formula  symmetry  system  theory  result
Ru  P63/mmc  solute Mo on the (0001) surface, unreconstructed, with the A step (close-packed, with a square microfacet), on the vicinal (01-19) surface with terraces 10.5 Å wide on average, between A and B steps in turn, one Mo per 8.1 Å of step, with Mo as an adatom on the terrace, in an hcp hollow  r²SCAN+rVV10 on rescaled PBEsol geometries  local magnetic moment on Mo 0.0 μ_B
Cu  Fm-3m  solute Mo on the (100) surface, unreconstructed, with the step along [011], on the vicinal (9 -1 1) surface with terraces 11.4 Å wide, one Mo per 7.6 Å of step, with Mo attached to the step as an adatom  PBEsol  local magnetic moment on Mo 2.8 μ_B
ZrB2  P6/mmm  Mo migration by the vacancy mechanism, on Zr's site, paired with a vacancy of Zr  PBEsol on r²SCAN geometries  magnetic moment of Mo at the transition state 0.05 μ_B